MgPb2S3 [Immm] by PBEsol => min. optical phonon freq. at Γ (imag. as negative) -69.89 1/cm
CsLiSO4 [F-43m, #216] by SevenNet-l3i5 (machine-learned potential) => min. optical phonon freq. at Γ (imag. as negative) 33.48 1/cm
SiGe7 [P-4m2, #115] by GFN1-xTB (tight binding) => min. optical phonon freq. at Γ (imag. as negative) 56.38 1/cm
W2TiCuAl8 [P312, #149] by MACE-MPA-0 (machine-learned potential) => min. optical phonon freq. at Γ (imag. as negative) 78.79 1/cm
Hf2V2N3 [I4/mmm, #139] by MACE-MPA-0 (machine-learned potential) => min. optical phonon freq. at Γ (imag. as negative) 122.8 1/cm
TaAg2Al3 [P4mm, #99] by MACE-MPA-0 (machine-learned potential) => min. optical phonon freq. at Γ (imag. as negative) 47.46 1/cm
MgMnCr4Se8 [F-43m, #216] by MACE-MPA-0 (machine-learned potential) => min. optical phonon freq. at Γ (imag. as negative) 80.55 1/cm
HfPtSi [Imm2] by MACE-MPA-0 (machine-learned potential) => min. optical phonon freq. at Γ (imag. as negative) 75.51 1/cm
cubic CaF2, +1.12% shear strain between [001] and [110] by r2SCAN => min. optical phonon freq. at Γ (imag. as negative) 256.8 1/cm, directionally averaged lattice thermal conductivity κL at 300 K 10.74 W/mK, κl,avg (300 K, no isotope scattering) 10.81 W/mK; vs expt.: unstrained CaF2 (Fm-3m): thermal conductivity = 10 W/(m K) (300 K)
Ga2Al2PAs3 [Fmm2, #42], -1.5% biaxial strain in the (001) plane by r2SCAN+D4 => min. optical phonon freq. at Γ (imag. as negative) 94.54 1/cm, average high-frequency dielectric constant 9.196, polarization-averaged long-wavelength refractive index 3.033
2H-Si, +2% biaxial strain in the (11-20) plane, other dimensions held by r2SCAN => min. optical phonon freq. at Γ (imag. as negative) 116.6 1/cm
La4Pd2Zn3Ag3 [Fmm2, #42] by PBEsol => min. optical phonon freq. at Γ (imag. as negative) -28.08 1/cm